First-principles data

low-density amorphous InGaZnO4 (5.53 g/cm³), Zn atom (bonded to 5 O; 3.20 Å from the defect) at interstitial H (charge -1; as a hydroxyl; nearest metals In at 2.5 Å, In at 2.7 Å, Ga at 2.9 Å, In at 3.0 Å and Ga at 3.0 Å); r²SCAN (remark: not checked against measurements; a learned potential made the glass; it may ionize in a larger cell; metals trap two of the electrons, and in HSE06 such forms are almost never as stable as charge +1; without the cell's charged background, about 0.2 eV higher per unit of positive charge; with the core hole its sign may differ); Zn 1s BE shift (initial state only) vs. mean Zn BE of the defect-free film -0.10 eV; initial-state Zn 1s core-level binding energy shift relative to the same atom in the defect-free structure 0.13 eV
reaction Ni(EtCp)2* + H* → Ni(EtCp)* + EtCpH* on Si-terminated NiSi2(111), EtCpH: 1-ethylcyclopentadiene; harmonic transition-state theory on optB88-vdW//rev-vdW-DF2 (remark: the same calculation in rev-vdW-DF2 missed its lab check on barriers; the path may rise further; only an estimate, as no saddle converged); common logarithm of the rate constant of the forward reaction in s⁻¹ per site, at 200 °C and unit coverages 1.7; common logarithm of the rate constant of the forward reaction in s⁻¹ per site, at 300 °C and unit coverages 3.8; common logarithm of the rate constant of the forward reaction in s⁻¹ per site, at 400 °C and unit coverages 5.3; log10 of the backward rate constant in site⁻¹ s⁻¹ at 300 °C and unit coverages -12.2
Ga-substituted wurtzite Al0.75Sc0.25N (8.33% cation-site substitution), (0001) epitaxial film, biaxial strain of -1%, alloy modelled by one Al32Sc12Ga4N48 SQS, spatially uniform P reversal passing through hexagonal BN-like layers; r²SCAN (remark: not checked against measurements); polarization reversal barrier 388.5 meV per formula unit; reaction energy of polarization switching, E_final − E_initial, without dopant rearrangement 5.4 meV per formula unit
β-Si3N4 (0001) with surface densities of 6.0 nm⁻² for NH2 and 6.0 nm⁻² for NH, surface N atom (bonded to H and Si, and to Hf of the adsorbate; accepting an H bond from N; 0.1 Å above the adsorbate-free surface's top heavy atom) beside the adsorbed product of the step N-H* + Hf(NEt2)4 → N-Hf(NEt2)3* + HNEt2, θ = 0.67 nm⁻²; r2SCAN on r2SCAN+rVV10 geometries (remark: the product may have lower forms); Bader charge on N in the ground state -1.80 e; net Bader charge of the core-ionized nitrogen atom, core-hole charge included -1.48 e
freestanding HfO2 membrane with (211) faces and 5 cation layers, derived from the antipolar orthorhombic Pbca polymorph, indexed with a = 10.0 Å, b = 5.2 Å, c = 5.0 Å, coverage of 4 H2O per 89 Å² on each surface; PBEsol on r2SCAN+rVV10 geometries (remark: not checked against measurements); relative energy ΔE taking the bulk m-phase (P21/c) and isolated H2O at 0 K as zero 127.3 meV per cation; E_rel of the parent crystal (reference: bulk monoclinic P21/c) 42.3 meV per cation
gas-phase ion-pair formation e⁻ + SiH(OEt)3 → Si(OEt)3⁺ + H⁻ + e⁻; ωB97M-V//ωB97X-D3(BJ) (remark: not checked against measurements); thermodynamic threshold (T = 0 K) 9.10 eV
Ru + Cs system (two neutral atoms in free space), lowest state found, head-on (180° c.m. scattering), c.m. energies; scalar-relativistic PBE0 (remark: not checked against measurements); apsis of the collision at 1 eV 2.025 Å; apsis of the collision at 3 eV 1.903 Å; apsis of the collision at 10 eV 1.714 Å; apsis of the collision at 30 eV 1.496 Å; apsis of the collision at 100 eV 1.226 Å; apsis of the collision at 300 eV 0.978 Å
isolated AlN(11-20) slab of 10 cation planes built from the P6_3mc wurtzite phase, pristine surfaces, ε_biaxial = +2%; r2SCAN+rVV10 (remark: not checked against measurements); eff. coordination no., cation layer 1 from the surface, avg. of both faces 3.0; eff. coordination no., cation layer 2 from the surface, avg. of both faces 4.0; eff. coordination no., cation layer 3 from the surface, avg. of both faces 4.0; eff. coordination no., cation layer 4 from the surface, avg. of both faces 4.0; eff. coordination no., cation layer 5 from the surface, avg. of both faces 4.0
amorphous Ga-Zn oxide (Ga:Zn = 1:1), Zn atom (bonded to 4 O; to 5 O without the defect; 2.61 Å from the defect) at interstitial H (charge +1; as a hydroxyl; nearest metals Ga at 2.4 Å, Ga at 2.6 Å, Zn at 2.6 Å, Zn at 2.6 Å and Zn at 2.6 Å); r²SCAN (remark: such values missed their lab check; a learned potential made the glass; includes a lasting rearrangement of the glass); ⁶⁷Zn quadrupole coupling C_Q (eQV_zz/h) 32.4 MHz; quadrupolar asymmetry parameter ηQ 0.67
elementary step *HCl → *Cl + *H on the Al-terminated (100) surface of RuAl; r2SCAN+rVV10//rev-vdW-DF2 (remark: not checked against measurements); reaction energy at infinite separation of the adsorbed species -1.73 eV
InP (space group F-43m), in tension along [100], other stresses relaxed; r²SCAN; ε_trans along [010] at ε_axial = +15% -4.2 %; ε_trans along [010] at ε_axial = +17.5% -4.7 %; ε_trans along [010] at ε_axial = +20% -5.1 %; ε_trans along [010] at ε_axial = +22.5% -5.5 %; ε_trans along [010] at ε_axial = +25% -5.8 %; ε_trans along [010] at ε_axial = +27.5% -6.1 %
interstitial Cl in amorphous In-Ga-Zn oxide (In:Ga:Zn = 2:1:1), at a site where it rests at charge -1 as a chloride ion, with Cl bonded to Zn at 2.31 Å, In at 2.71 Å, In at 2.88 Å, In at 2.98 Å, Fermi level at the conduction band minimum, against ½Cl2; HSE06 (relaxed in HSE06) (remark: a learned potential made the glass; not checked against measurements; one site in one model); formation energy of the defect in the -1 charge state -1.46 eV
CH4 adsorbed on Ru(0001); optB88-vdW//rev-vdW-DF2 (remark: the same calculation in rev-vdW-DF2 missed its lab check on binding energies); adsorption free energy in the harmonic approximation at 200 °C and 10 Pa 0.62 eV; adsorption free energy in the harmonic approximation at 300 °C and 10 Pa 0.77 eV; adsorption free energy in the harmonic approximation at 400 °C and 10 Pa 0.92 eV
hydroxylated β-Ga2O3(010), with 5.8 terminal OH and 5.8 bridging OH per nm², after replacing 2.9 OH per nm² by Cl, 1.37 nm² cell; r2SCAN+rVV10; vacuum-level shift ΔE_vac from the unmodified surface, with the slab-interior potential as reference 0.94 eV
threefold-coordinated Ga with a dangling bond, bonded to two Sb and one O, near the interface of Al2O3 on the Ga-terminated GaSb(001) surface, 0.2 Å into the GaSb from interface 1, the upper cation-terminated (001) face of GaSb against Al2O3, total charge 0, reaction: Ga• + H2 → Ga-H + H; r2SCAN + harmonic transition-state theory (remark: one path at one site in one model; the released atom ends up bonded, not free; only H's modes are counted; no tunnelling; not checked against measurements); hydrogen-to-deuterium isotope effect on the forward reaction rate at 125 °C 3.9; hydrogen-to-deuterium isotope effect on the forward reaction rate at 400 °C 2.7
clean α-Al2O3(0001) surface with an adsorbed Sb_5 cluster, without surface reaction; PBEsol (remark: the same calculation in r2SCAN+rVV10 missed its lab check; the flat form isn't level); energy of the heaped or upright form less the flat-lying form 0.00 eV
bare Cu(111), C atom (bonded to H, O and C) of intact adsorbed MeCHO, coverage 1.14 per nm²; RPBE ΔSCF on r2SCAN+rVV10 geometries (remark: not checked against measurements); core-level C 1s binding-energy shift (relative to C bonded to H, O and C in gaseous MeCHO, after adding the adsorbate-free surface's work function) -3.58 eV
Si, iron–hydrogen complex (Fe_i–H_i), charge 0, spin 3/2, about Cs symmetry, nucleus: Si with 4 Si at 2.36 to 2.39 Å, 2.94 Å from the atom with the most spin; r2SCAN on HSE06 geometries (remark: the isotropic part lacks core polarization); isotropic HFCC of ²⁹Si -11.7 MHz; ²⁹Si anisotropic hyperfine parameter b (with A∥ = a + 2b) -0.82 MHz
dissociation of SiI2N(C(CH3)(NCH3))(CH3)* into Me-amd* and SiI2* on Ru/Si-terminated RuSi(110) (CsCl structure), Me-amd: N,N'-dimethylacetamidinate; r2SCAN+rVV10//rev-vdW-DF2 (remark: the same calculation in rev-vdW-DF2 missed its lab check; further bonds break past the saddle); activation barrier relative to the adsorbed reactant 0.56 eV
gaseous Mn(MeCp)(CO), name: carbonyl(methylcyclopentadienyl)manganese; ωB97X-D3(BJ); Mn Hirshfeld charge 0.24 e; Hirshfeld charge on the MeCp ligand -0.11 e; Hirshfeld charge of the carbonyl ligand -0.13 e; Mn Hirshfeld spin population 4.02; Hirshfeld-partitioned spin population of the methylcyclopentadienide ligand 0.20; Hirshfeld fragment spin population ρ_spin of the carbonyl ligand -0.22
O-deficient monoclinic Hf0.75Zr0.25O2 (P21/c) with 3.12% of O sites vacant and uncompensated, unstressed, disorder represented by a single Hf24Zr8O62 quasirandom cell; PBEsol (remark: not checked against measurements); smallest of the three pseudocubic lattice parameters 5.096 Å; length of the middle pseudocubic axis 5.189 Å; largest pseudocubic lattice parameter 5.256 Å
interstitial hydrogen in amorphous indium gallium zinc oxide (In:Ga:Zn = 2:1:2), mean value over the sites; DD-PBE0 (remark: a learned potential made the glass; not checked against measurements; only 4 of 28 sites gave a value; in r2SCAN it would probably ionise first at some sites; a larger cell would probably lower r2SCAN's barrier at most sites); lowest elementary-step barrier for H leaving a metal to become a hydroxyl, charge -1 1.62 eV
cleavage of the CrO–Cl bond in gas-phase CrOCl; B2GP-PLYP-D3(BJ)//ωB97X-D3(BJ) (remark: not checked against measurements; spin-contaminated); bond dissociation energy at 0 K 4.44 eV
anatase (TiO2), arsenic interstitial; r2SCAN with HSE06 band edges (remark: a lower state may be missing; a further charge may be stable); lowest stable charge state 2 e
clean GaN (10-10), neutral Ca atom on Ga's site, A = 1.32 nm² per surface cell; RPBE//r2SCAN+rVV10 (remark: r2SCAN+rVV10 missed its lab check); segregation energy from the sixth atomic layer to the second atomic layer, negative if favourable -0.40 eV; segregation energy from the 6th to the 3rd atomic layer, negative if favorable -0.54 eV; energy of the atom in the fourth layer relative to the sixth layer -0.13 eV
Si dangling bond (backed by two Si and one O) with added H near the interface of HfO2/SiO2 on Si(001) (model 2), d = 0.6 Å into Si, interface 1: upper Si(001)/SiO2; r²SCAN (remark: one site in one model; a lower structure may be missing; the same calculation in HSE06 missed its lab check); binding energy Eb (> 0 if bound) with respect to the H interstitial 6.5 Å deep in Si, for EF at the Si VBM 2.38 eV; binding energy EB (reference: H interstitial 6.5 Å into the Si, EF = (EC + EV)/2 in Si, positive means bound) 2.76 eV; energy gained on trapping H from an interstitial site 6.5 Å deep in the Si with EF at the bottom of the Si conduction band 2.69 eV
Rh (space group Fm-3m), jump of one solute Zn atom into a neighboring Rh vacancy, 2.69 Å jump with fractional vector 0, 0.5, 0.5; RPBE + a wind-force scattering model (remark: the same calculation in r2SCAN missed its lab check; its sign is often wrong in transition metals); electron-wind coefficient K = Z*_wind ρ for current along the jump (negative for a push along the electron flow) 31 μΩ cm
elementary step CH2NH* + * → CHNH* + H* on Mo(111); RPBE//rev-vdW-DF2 (remark: not checked against measurements); reaction energy at infinite separation of the adsorbed species 0.17 eV
elementary step SiCl2N(CH3)2* → SiClN(CH3)2* + Cl* on Si-terminated MoSi2(10-11) (hexagonal phase); optB88-vdW//rev-vdW-DF2 (remark: not checked against measurements); reaction energy at infinite separation of the adsorbed species -0.54 eV
clean monoclinic ZrO2(-111), reaction Hf(NMe2)4 → Hf(NMe2)3* + NMe2* (dissociative adsorption), A = 1.33 nm² per surface cell; ωB97M-V//r2SCAN+rVV10 (remark: not checked against measurements); adsorption energy of the reactant before it reacts (negative values mean binding) -4.11 eV; reaction energy ΔE, separated reactants → product -3.49 eV; best-site reaction energy, separated reactants to product (best of the sites found) -4.33 eV
gas-phase dissociative electron attachment e⁻ + WF5(OEt) → WF5⁻ + OEt; r2SCAN-D4//ωB97X-D3(BJ) (remark: not checked against measurements; a structure keeps a stray imaginary mode); thermodynamic threshold (T = 0 K) 1.96 eV
rutile TiO2 with 2 Al for Ti and 1 O vacancy in 16 formula units, lowest arrangement found, (101) film strained 50% of the way to the lattice of MoO2, space group P1, the ideal rutile cell's axes; PBEsol (remark: not checked against measurements; the rutile cell can't hold a distortion that may lower it; for one orientation of the dopants; undoped rutile TiO2 comes out much too soft; includes local shifts around the defects); average polar displacement of Ti along a 0.017 Å; average polar displacement of Ti along b 0.024 Å; average polar displacement of Ti along c 0.055 Å